Calculated properties

According to optB86b-vdW, cubic CrIr₃ (#221) has a N(E) within ~0.2 eV of EF of 0.737 states/eV per atom, a mean Fermi speed of 5.513 10⁵ m/s, a spin polarisation of the electronic states near the Fermi level of 41.62 % and a max. atomic spin moment ms of 1.666 μB. At the PBEsol+D3(BJ) level, monoclinic InGa₂AlN₂As₂ (#6) (P = 6 GPa) shows a N(E) within ~0.2 eV of EF of 0.145 states/eV per atom. According to r²SCAN, rhombohedral Cu₂InN (#166) has a N(E) within ~0.2 eV of EF of 0.495 states/eV per atom, a mean Fermi speed of 5.772 10⁵ m/s, a ħω_p (directional average) of 6.676 eV, a Drude plasma frequency for light polarized in the basal plane of 7.505 eV, a mean ρ0 × λ over crystal directions of 8.796 10⁻¹⁶ Ω m² and a ρλ perpendicular to the c-axis of 7.062 10⁻¹⁶ Ω m². According to GGA-PBEsol, rhombohedral NiTe (#160) (at the lattice parameters of PdTe) has a N(E) within ~0.2 eV of EF of 0.730 states/eV per atom. At the GGA-PBEsol level, tetragonal Ta₃FeRh₂ (#123) shows a N(E) within ~0.2 eV of EF of 0.961 states/eV per atom, a Voigt–Reuss–Hill shear modulus of 74.32 GPa, a Hill-averaged Young's modulus of 203.4 GPa, an elastic stiffness coefficient c11 of 384.4 GPa, an elastic stiffness coefficient c12 of 175.0 GPa and an elastic stiffness coefficient c13 of 202.8 GPa. According to HISS, BaSr2Cd (I4/mmm) (on the lattice of BaSr2Zn) has a N(E) within ~0.2 eV of EF of 0.805 states/eV per atom. According to r2SCAN+rVV10, NbFe5 (F-43m) (at 6 GPa) has a N(E) within ~0.2 eV of EF of 0.646 states/eV per atom, a spin polarisation of the electronic states near the Fermi level of -34.81 % and a max. atomic spin moment ms of 3.047 μB. At the AM05 level, Ta2Nb2AsSb3 (Pmm2) shows a N(E) within ~0.2 eV of EF of 0.239 states/eV per atom.